Calculations on neutral interstitial O (O_i) in Zn4MnZr (space group F-43m, no. 216) (pure-element reservoirs, 24-atom supercell) with r²SCAN+rVV10 (remark: doubtful: it includes the strain energy of another functional's geometry) yield an energy of formation of -2.91 eV.
With HSE06, we obtain for neutral interstitial O (O_i) in GaInAsSb (space group P2221, no. 17) (pure-element reservoirs, 32-atom supercell) (remark: doubtful: it includes the strain energy of another functional's geometry) an energy of formation of -1.28 eV.
With LAK, we obtain for a neutral Se-on-Sn antisite defect (Se_Sn) (site 1 of 4) in Sn4ZrS2Se8 (space group P3m1, no. 156) (pure-element reservoirs, 45-atom supercell) (remark: doubtful: it includes the strain energy of another functional's geometry) an energy of formation of 2.32 eV.
Calculations on the neutral P vacancy (V_P) (site 2 of 2) in Zr4P3S (space group R-3m, no. 166) (pure-element reservoirs, 32-atom supercell) with r2SCAN yield an energy of formation of 3.42 eV.
With PBEsol, we obtain for the neutral As vacancy (V_As) (site 3 of 4) in ordered InP0.5As0.5 (space group Cm, no. 8) (pure-element reservoirs, 32-atom supercell) an energy of formation of 2.46 eV.
With rVV10, we obtain for the neutral Cs vacancy (V_Cs) in In2LaCsBr6 (space group R3, no. 146) (pure-element reservoirs, 40-atom supercell) (remark: doubtful: it includes the strain energy of another functional's geometry) an energy of formation of 3.62 eV.
Calculations on a neutral Se-on-Te antisite defect (Se_Te) in SnGeSeTe (space group Pm, no. 6) (pure-element reservoirs, 32-atom supercell) with MACE-MPA-0 (machine-learned potential) yield an energy of formation of -0.17 eV.
Calculations on the neutral Mg vacancy (V_Mg) (site 1 of 2) in Zn3CdMg2O6 (space group Pm, no. 6) (pure-element reservoirs, 24-atom supercell) with HSE06 (remark: doubtful: it includes the strain energy of another functional's geometry) yield an energy of formation of 9.30 eV.
With r²SCAN+SOC, we obtain for a neutral Ti-on-Al antisite defect (Ti_Al) (site 1 of 3) in Al5TaTi4 (space group P2/m, no. 10) (pure-element reservoirs, 30-atom supercell) (remark: doubtful: it includes the strain energy of another functional's geometry) an energy of formation of 1.00 eV.
With HSE06, we obtain for a neutral Sn-on-Ga antisite defect (Sn_Ga) (5-fold site) in SnGa3Rh4Sr2 (space group P-4m2, no. 115) (pure-element reservoirs, 30-atom supercell) (remark: doubtful: it includes the strain energy of another functional's geometry) an energy of formation of 0.08 eV.
With r2SCAN, we obtain for the neutral Mo vacancy (V_Mo) in Ga5MoSc2 (space group I4mm, no. 107) (pure-element reservoirs, 32-atom supercell) an energy of formation of 0.90 eV.
With PBEsol, we obtain for a neutral Yb-on-Cu antisite defect (Yb_Cu) in Al8Cu4Yb (space group Immm, no. 71) (pure-element reservoirs, 26-atom supercell) (remark: doubtful: it relaxed to a cell whose proportions differ from the given one's by over 8%) an energy of formation of 2.77 eV.